Within r2SCAN meta-GGA, migration of the S interstitial in zirconium nitride (Fm-3m, no. 225) (resting state: S_N + kicked-out N, values at the highest TS for 3D diffusion, S coordination: 4 N + 4 Zr, off-lattice host N) is found to have a shortest S-N interatomic distance of 2.24 Å, a shortest S-Zr interatomic distance of 2.27 Å, a d(S–V_N) with the vacancy at the nearest ideal N site of 1.34 Å and a S jump distance of 1.71 Å.